First-principles data

LAK on r²SCAN geometries predicts that an O atom (bonded to 1 Ga and 3 Zn; 2.75 Å from the defect) at an O vacancy holding two H (charge +2; as one H on metal and a hydroxyl; the missing O was bonded to 2 In and 1 Zn; nearest metals In at 2.1 Å, In at 2.1 Å, Zn at 2.6 Å, Zn at 3.6 Å and Zn at 3.6 Å) in low-density amorphous InGaZnO4 (5.53 g/cm³) (remark: such values missed their lab check; a learned potential made the glass) has a nuclear quadrupole coupling constant C_Q of ¹⁷O of 2.54 MHz.